BaAl2Te4 (space group I422)
functional: r2SCAN
density: 4.61 g/cm³
energy above competing phases: 9 meV/atom
cohesive energy: 3.69 eV/atom

TlMoTe (space group P63/mmc)
functional: r2SCAN+rVV10
density: 8.85 g/cm³
energy above competing phases: 100 meV/atom
cohesive energy: 3.81 eV/atom
states at Fermi level: 0.42 per eV per atom

Lu4Ni3 (space group I-43d)
functional: r2SCAN
density: 10.45 g/cm³
energy above competing phases: 98 meV/atom
cohesive energy: 4.76 eV/atom
states at Fermi level: 0.53 per eV per atom

ZnCo3O4 (space group Pmn21)
functional: r2SCAN
density: 5.45 g/cm³
cohesive energy: 4.60 eV/atom

RbLi4Br5 (space group P21)
functional: r2SCAN+rVV10
density: 3.07 g/cm³

cubic perovskite potassium magnesium fluoride
functional: PBE
density: 3.00 g/cm³
cohesive energy: 4.44 eV/atom
observed: density = 3.151 g/cm³ (perovskite, single crystal, 298 K, bulk density)

ullmannite-type BiIrTe
functional: r2SCAN
density: 12.40 g/cm³
energy above competing phases: -84 meV/atom
cohesive energy: 4.18 eV/atom
observed: BiIrTe (mayingite, Pa-3): density = 12.77 g/cm³ (from X-ray cell)

nickel oxide (space group R3m)
functional: r2SCAN+U
density: 6.75 g/cm³
energy above competing phases: 33 meV/atom
observed: NiO (Fm-3m): density = 6.79 g/cm³ (298 K)